With r2SCAN+U, we obtain for KNa3FeO5 (space group P-1) a formation enthalpy of -1.4 eV/atom. With r2SCAN+D4, we obtain for Pt3V2 (space group Cmcm) a formation enthalpy of -0.6 eV/atom. With r2SCAN+U, we obtain for Cs2FeO5P (space group Ama2) a formation enthalpy of -2.2 eV/atom. Calculations on RuNiCo4 (space group P-6) with r²SCAN yield a formation enthalpy of 0.1 eV/atom. With r²SCAN, we obtain for Cu3K2CsP2 (space group R-3m) a formation enthalpy of -0.4 eV/atom. With r2SCAN+rVV10, we obtain for lithium carbodiimide (space group Pnnm) a formation enthalpy of -0.7 eV/atom. Calculations on CoAgF3 (space group P2_1/m) with r2SCAN+U yield a formation enthalpy of -1.9 eV/atom. Calculations on silicon dioxide (space group C222_1) with r2SCAN0 yield a formation enthalpy of -3.1 eV/atom. Measurements on SiO2 (phase not stated) find a formation enthalpy of -911 kJ/mol, or -3.15 eV/atom.